Simulation summary

DFT-r2SCAN gives rhombohedral Y<sub>4</sub>PdAg<sub>2</sub>Ga (10-10) [#166] (slab thickness = 7.2 Å) an average nearest-neighbor distance of 2.950 Å, a slab thickness between the outermost nuclei of 5.832 Å and a min. internuclear distance of 2.775 Å. DFT-r2SCAN gives tetragonal YbCuAs<sub>2</sub> (1 0 0) [#129] (slab thickness = 5.8 Å) an average nearest-neighbor distance of 2.590 Å, a slab thickness between the outermost nuclei of 4.473 Å and a min. internuclear distance of 2.307 Å. DFT-PBEsol predicts that tetragonal Co<sub>2</sub>AgAl<sub>3</sub> (1 1 0) [#123] (slab thickness = 10.0 Å) has an average nearest-neighbor distance of 2.462 Å, a slab thickness between the outermost nuclei of 8.254 Å and a min. internuclear distance of 2.345 Å. DFT-PBEsol gives tetragonal BaMnP (1 0 0) [#129] (slab thickness = 7.5 Å) an average nearest-neighbor distance of 2.527 Å, a slab thickness between the outermost nuclei of 5.789 Å and a min. internuclear distance of 2.211 Å. DFT-r2SCAN gives orthorhombic PdNiGeSi (0 1 0) [#26] (slab thickness = 11.8 Å) an average nearest-neighbor distance of 2.357 Å, a slab thickness between the outermost nuclei of 10.75 Å and a min. internuclear distance of 2.290 Å. DFT-r2SCAN gives the (110) surface of RuPt8 [I4/mmm] (17.6 Å film) an average nearest-neighbor distance of 2.716 Å, a slab thickness between the outermost nuclei of 15.59 Å and a min. internuclear distance of 2.666 Å. DFT-PBEsol predicts that orthorhombic Fe<sub>2</sub>Ir (0 0 1) [#63] (slab thickness = 4.0 Å) (remark: not the ground state) has an average nearest-neighbor distance of 2.514 Å, a slab thickness between the outermost nuclei of 2.110 Å and a min. internuclear distance of 2.506 Å. DFT-HSE06 predicts that rhombohedral Li<sub>4</sub>SrAs<sub>2</sub> (11-20) [#166] (slab thickness = 10.9 Å) has an average nearest-neighbor distance of 2.605 Å, a slab thickness between the outermost nuclei of 8.897 Å and a min. internuclear distance of 2.402 Å. DFT-r2SCAN gives the (110) surface of Mo2Pd3 [I4/mmm] (5.8 Å film) an average nearest-neighbor distance of 2.645 Å, a slab thickness between the outermost nuclei of 4.002 Å and a min. internuclear distance of 2.585 Å. DFT-r2SCAN gives Heusler TiCo<sub>2</sub>Al (1 1 0) (slab thickness = 8.1 Å) an average nearest-neighbor distance of 2.453 Å, a slab thickness between the outermost nuclei of 6.169 Å and a min. internuclear distance of 2.428 Å. DFT-r2SCAN predicts that hexagonal La<sub>3</sub>CoAl<sub>3</sub>Si<sub>2</sub> (10-10) [#189] (slab thickness = 6.1 Å) has an average nearest-neighbor distance of 2.697 Å, a slab thickness between the outermost nuclei of 5.033 Å and a min. internuclear distance of 2.573 Å. DFT-r2SCAN gives hexagonal Y<sub>2</sub>ZrIr<sub>3</sub> (10-10) [#194] (slab thickness = 4.9 Å) an average nearest-neighbor distance of 2.721 Å, a slab thickness between the outermost nuclei of 3.450 Å and a min. internuclear distance of 2.485 Å.